{"compound": "monoclinic In4Sb2Se9(010) surface", "space_group": "P21/m, no. 11", "system": "atoms: as cut", "method": "r2SCAN+rVV10", "ionization energy (IE) calculated with a semilocal XC functional [eV]": 5.44, "E_vac − E_CBM (semilocal DFT) [eV]": 4.16}
{"compound": "orthorhombic Sc-Co-Sn compound Sc2CoSn6(130) surface", "space_group": "Cmmm, no. 65", "system": "spin-unpolarized", "method": "DFT (r2SCAN)", "workfunction [eV]": 4.37}